DFT results

Formula; Symmetry; System; Method; Remark; Result; measured
cubic Yb₄As₃; -; Sr substituting for Yb, sublattice concentration 1/16; r²SCAN; -; "a 8.816 angstrom; mean distance between the dopant and its 9 nearest neighbours 3.211 angstrom; change in average atomic volume 1.593 %"; -
Al₅Ba₃; P6₃/mmc, #194; -; r²SCAN; -; "a 6.026 angstrom; lattice parameter c 14.91 angstrom"; -
Co2NiAl; I-4m2; (100) surface, 5.4 Å film; PBEsol; -; "near-Fermi-level density of states (DOS, window half-width ≈ 0.2 eV) 1.262 states/eV per atom; degree of spin polarisation around E_F -66.66 %; largest local spin magnetic moment μ_spin 1.723 Bohr magnetons"; -
AlZn₅Y₆; Cmmm, #65; -; PET-OMAD-S (machine-learned potential); -; wavenumber of the lowest-lying optical phonon at the Brillouin zone centre (negative if imaginary) 48.90 1/cm; -
Fe2Mo; P63/mmc; (10-10) surface, 4.0 Å film; PBEsol; -; "average nearest-neighbour interatomic distance 2.339 angstrom; slab thickness between the outermost nuclei 2.739 angstrom; minimum atomic pair distance r_min 2.301 angstrom"; -
InZnPSe; R3m, #160; -; M06-HF; -; computed E_g 6.4 eV; -
SnIr₂LaSb; Cmme, #67; -; r²SCAN+SOC; -; near-Fermi-level density of states (DOS, window half-width ≈ 0.4 eV) 0.568 states/eV per atom; -
(1 0 0) VYGe surface; P4/nmm, #129; thickness t = 5.8 Å; PBEsol; -; "near-Fermi-level density of states (DOS, window half-width ≈ 0.2 eV) 0.960 states/eV per atom; degree of spin polarisation around E_F -20.94 %; largest local spin magnetic moment μ_spin 0.530 Bohr magnetons"; -
Al₃AgAs₂Te₂; P-4m2, #115; -; r²SCAN; -; conduction-band effective mass 0.38 m_e; -
Ta₂Ti₃Ge₃; P6₃/mcm, #193; neutral C interstitial defect, 32-atom supercell, elemental reference states; PET-OMat-S (machine-learned potential); -; formation enthalpy -1.8 eV; -
TiHf₂Ge₂; P4/mbm, #127; neutral Hf vacancy, periodic cell with 30 atoms; r²SCAN+SOC; -; near-Fermi-level density of states (DOS, window half-width ≈ 0.4 eV) 0.727 states/eV per atom; -
HfZr4Zn; P4/mmm; (110) surface, 8.9 Å film; BEEF-vdW; doubtful: it includes the strain energy of another functional's geometry; surface energy per unit area 1.6 J m-2; -
Ni₄Co₃Fe₃; P3m1, #156; -; HSE06; -; "near-Fermi-level density of states (DOS, window half-width ≈ 0.4 eV) 0.416 states/eV per atom; degree of spin polarisation around E_F -48.93 %; largest local spin magnetic moment μ_spin 3.148 Bohr magnetons"; -
ZrV₂O₇ (zirconium vanadate); Pa-3, #205; Fe substituting for Zr, sublattice concentration 1/4; HSE06; -; "computed largest E_g near the Fermi energy 2.589 eV; net spin magnetic moment per cell 4 Bohr magnetons; largest local spin magnetic moment μ_spin 3.663 Bohr magnetons"; undoped ZrV2O7 (Pa-3): optical gap = 2.05 eV (ceramic, 298 K, UV-vis absorption)
AgPt₃Y₂Ge₄; P-4m2, #115; neutral Pt antisite on the Y site, periodic cell with 30 atoms; r²SCAN; -; near-Fermi-level density of states (DOS, window half-width ≈ 0.4 eV) 0.392 states/eV per atom; -
Al₂Cu₂PtRhTi₂; P-4m2, #115; neutral Cu vacancy (site 1 of 2), periodic cell with 32 atoms; r²SCAN; -; near-Fermi-level density of states (DOS, window half-width ≈ 0.4 eV) 0.566 states/eV per atom; -
Sr₂SnO₄ (strontium orthostannate); P4₂/ncm, #138; P substituting for Sn, sublattice concentration 1/4; HSE06; doubtful; "net spin magnetic moment per cell 0.500 Bohr magnetons; largest local spin magnetic moment μ_spin 0.110 Bohr magnetons"; -
CuO (cupric oxide); P4₂/mmc, #131; Mo substituting for Cu, sublattice concentration 1/16; PBEsol; doubtful: the cells may be in different spin or electronic states, so their differences needn't come from the stated change; net spin magnetic moment per cell 0.231 Bohr magnetons; -
RhGeTe; Pbca; Bi substituting for Te, 1 in 8; PBEsol; -; substitution energy E_sub 1.0 eV; -
AlGa₂; P4/mmm, #123; -; HISS; -; near-Fermi-level density of states (DOS, window half-width ≈ 0.4 eV) 0.329 states/eV per atom; -
InBi; Pmmn; (010) surface, 14.1 Å film; HISS+SOC; doubtful; near-Fermi-level density of states (DOS, window half-width ≈ 0.2 eV) 0.411 states/eV per atom; -
(0 0 1) Nb₆Ti₂Zr surface; C2/m, #12; thickness t = 14.0 Å; PET-MAD-S 1.6 (machine-learned potential); -; surface energy per unit area 2.2 J m-2; -
Ti₂NbSr₃O₉; Cmmm, #65; neutral O vacancy (site 4 of 4), periodic cell with 30 atoms; PBEsol+DMFT; -; "largest persistent d-electron local moment in the paramagnet 0.495 Bohr magnetons; max. instantaneous d moment 1.555 Bohr magnetons"; -
FeN₄ (iron tetranitride); P-1, #2; (1 1 0) slab, thickness t = 3.6 Å; HSEsol; -; magnetization M 0.4 Bohr magnetons per atom; -